DFT results

crystal & space group & system & functional & remark & result \\
\hline
Ca₄SnP & P4/mmm & - & HISS+SOC & - & density of states within about 0.2 eV of the Fermi energy 0.342 states/eV per atom \\
GdRuSi & P4/nmm & (100) surface, 4.2 Å film & GGA-PBEsol & - & density of states within about 0.2 eV of the Fermi energy 1.057 states/eV per atom; spin polarization P close to the Fermi level -3.82 %; largest local magnetic moment (spin contribution) 6.779 μ_B \\
HfRhNiZn & I4̄m2 & (1 0 0)-oriented surface, 10.1 Å film & HSE06 & - & density of states within about 0.2 eV of the Fermi energy 0.403 states/eV per atom \\
Ta₃AsP₂ & P6̄m2 & - & r2SCAN+SOC & - & density of states within about 0.2 eV of the Fermi energy 0.137 states/eV per atom \\
CoGaGe & P4/nmm & (100) surface, 7.8 Å film & r²SCAN & - & density of states within about 0.2 eV of the Fermi energy 0.552 states/eV per atom; largest local magnetic moment (spin contribution) 0.111 μ_B \\
Mg₄In₃Ga₂ & C2/m & (1 1 0)-oriented surface, 8.0 Å film & MS-B86bl & doubtful: the cells may differ in a second way, such as a distortion that only some of them made, so their differences needn't come from the stated change & density of states within about 0.2 eV of the Fermi energy 0.352 states/eV per atom \\
RuPt₅ & P4/mmm & (1 1 0)-oriented surface, 7.7 Å film & r2SCAN+SOC & - & density of states within about 0.2 eV of the Fermi energy 1.336 states/eV per atom \\
CoCuIn₃ & P3m1 & (112̄0)-oriented surface, 6.6 Å film & HSE06 & doubtful & density of states within about 0.2 eV of the Fermi energy 0.415 states/eV per atom \\